Simulation summary

At the r2SCAN on HSE06 geometries level, nickel incorporated on the aluminum sublattice (Ni_Al) in alpha-Al2O3 (R-3c) (q = -1, S = 1, approximate C3 symmetry) shows a total spin population on the Al atoms of 0.00 electrons, a total spin population on the Ni atoms of 1.66 electrons and a total spin population on the O atoms of 0.33 electrons.
According to HSE06, Al on Hf's site next to Ta on Hf's site in HfZrO4 (Pc) (polar orthorhombic phase, Hf and Zr in alternate (001) planes, charge +1, spin 1/2, about C1 symmetry) has a total spin population on the Al atoms of -0.01 electrons, a total spin population on the Hf atoms of -0.01 electrons, a total spin population on the O atoms of 1.03 electrons, a total spin population on the Ta atoms of 0.00 electrons and a total spin population on the Zr atoms of -0.01 electrons.